With transition-state theory on r2SCAN+rVV10, we obtain for the reaction SiH(NMe2)3 → Si(NMe2)3* + H* (SiH(NMe2)3 = tris(dimethylamino)silane) at a full inhibitor layer of butanethiol (bound by BuSH → C4H9S* + ½ H2; 5.7 per nm²) on bare Ru(0001) (1.57 nm² cell, gas at 10 Pa) (remark: not checked against measurements; from a constrained structure, not a true saddle; the inhibitors move aside, over an unknown barrier; with estimated vibrations) a k_B T² d ln k/dT for the reaction from the adsorbed state at 250 °C of 5.76 eV, a log10(A / s⁻¹) for the reaction from the adsorbed state at 250 °C of 10.4, a log10 of the rate constant from the adsorbed state in s⁻¹ at 250 °C of -45.1 and a log10 of the reaction probability at 250 °C of -59.3.